We ran r2SCAN meta-GGA on the (001) surface plane of Zn5PdY6 (space group Immm) (outermost layer Y2Zn2, subsurface Y2Zn2) and found that its work function is 3.6 eV. When the (100) surface plane of ordered Hf0.5Zr0.5Au2 (space group P4/mmm) (outermost layer a half layer of HfAu2, subsurface ZrAu2) is calculated with r2SCAN meta-GGA, the work function is 4.3 eV. When the (100) surface of FeRh2Se4 (space group C2/m) (ending in half a plane of Fe over 2 Se) is calculated with r2SCAN meta-GGA, the work function is 4.0 eV. When the (0001) surface plane of Fe3UB2 (space group P6/mmm) (outermost layer UB2, subsurface 3 Fe) is calculated with r2SCAN meta-GGA, the work function is 2.8 eV. When the (100) surface plane of cubic Laves phase Fe2Sc (outermost layer Sc, subsurface 2 Fe) is calculated with r2SCAN meta-GGA, the work function is 3.3 eV. We ran r2SCAN meta-GGA on the (110) surface of α′-Ag3In (space group Pm-3m) (ending in AgIn over 2 Ag) and found that its work function is 4.2 eV. When the (211) surface plane of Bi3Tb4 (space group I-43d) (outermost layer Tb, subsurface Bi) is calculated with r2SCAN+rVV10, the work function is 2.6 eV. We ran r2SCAN meta-GGA on the (100) surface plane of AuPt3Ca4 (space group P4/mmm) (outermost layer Ca2Pt2, subsurface Ca2PtAu) and found that its work function is 2.9 eV. We ran r2SCAN meta-GGA on the (100) surface plane of InRuSc2 (space group P4/mmm) (outermost layer 2 Sc, subsurface RuIn) and found that its work function is 3.0 eV. When the (111) surface plane of γ′-tetrairon mononitride (outermost layer 4 Fe, subsurface N) is calculated with r2SCAN meta-GGA, the work function is 4.7 eV. When the (001) surface plane of ordered ZrCuSiAs0.5P0.5 (space group P4mm) (outermost layer As, subsurface Zr) is calculated with r2SCAN meta-GGA, the work function is 5.2 eV.